{"formula": "gas-phase reaction Ru(cyclo[CHCHCHCHN])(EtCp) + Si(CH3)(OSiH3)3 → Ru(cyclo[CHCHCHCHN])(CH3) + Si(OSiH3)3(cyclo[C(CH2CH3)CHCHCHCH])", "case": "second reactant: a molecular model of a methyl; surface modeled: a low-k organosilicate", "xc": "ωB97X-D3(BJ)", "length of the newly formed Ru–C bond in the first product [Å]": 2.03, "MBO of the newly formed Ru–C bond in product 1": 0.99, "Hirshfeld charge q(Ru) in the first product [e]": 0.39, "length of the newly formed Si–C bond in the second product [Å]": 1.88, "Si-C Mayer BO (bond formed, product 2)": 0.92, "Hirshfeld charge of the reaction-site Si atom in the second product [e]": 0.55}